DFT results

## (0001)-oriented hexagonal germanium(IV) oxide surface, 5.6 Å film
HSE06@PBE results
ionization potential: 9.3 eV

## NaBiS2 (R-3m)
r²SCAN results
volume: 24 Å³ per atom

## hexagonal CrMo3N4 (No. 187)
GGA-PBE results
remark: doubtful
elastic constant C33: 765.7 GPa
elastic constant C44: 199.3 GPa
Poisson's ratio (Hill average): 0.248
longitudinal speed of sound in a polycrystal: 8.546 km/s
transverse speed of sound in a polycrystal: 4.947 km/s
elastic Debye temperature: 768.9 K

## K5NaSb2 (P3m1)
r²SCAN results
energy of mixing from Na3Sb and K3Sb in the P63/mmc structure: 25.88 meV/atom

## YNiPt4 (Cmmm)
vdW-DF-cx results
remark: doubtful: it includes the strain energy of another functional's geometry
formation energy: -0.6 eV per atom

## h-ScN (P63/mmc), Sb substituting for N, 1 in 16
r²SCAN results
lattice constant a: 3.795 Å
lattice constant c: 4.602 Å
mean distance from the doped site to its 5 nearest neighbours: 2.529 Å
change in volume per atom: 7.117 %

## cuprite-type Ag2O (Pn-3m), (111) surface, 8.0 Å film
DFT-LDA results
calculated band gap: 0.6 eV
experimental value: Ag2O (Pn-3m): band gap = 1.46 eV (p-type)

## ZrGe (Pnma)
GGA-PBE results
remark: doubtful
density of states within about 0.2 eV of the Fermi level: 0.231 states/eV per atom

## Si5Ge3 (P-43m)
r²SCAN results
shear modulus (Hill average): 63.96 GPa
Young's modulus (Hill average): 154.3 GPa
energy of mixing from Ge and Si in the Fd-3m structure: 17.84 meV/atom
Poisson's ratio (Hill average): 0.206
Vickers hardness (empirical estimate): 9.658 GPa
longitudinal speed of sound in a polycrystal: 7.006 km/s

## rhombohedral yttrium monoaluminate (No. 155), N-for-O substitution (N_O) (next to 2 Al and 2 Y), 16.7% N
HSE06@PBE results
calculated widest gap near the Fermi level: 2.598 eV
calculated gap between filled and empty levels: 1.879 eV
net spin moment of the cell: 1 μB
largest spin moment on one atom: 0.249 μB

## orthorhombic Co2MoTa (No. 65), Pd-for-Co substitution (Pd_Co), 25% Pd
GGA-PBEsol results
density of states within about 0.4 eV of the Fermi level: 0.891 states/eV per atom

## (100)-oriented tetragonal In3P2Sb surface (No. 119), 10.8 Å film
HSE results
ionization potential: 5.1 eV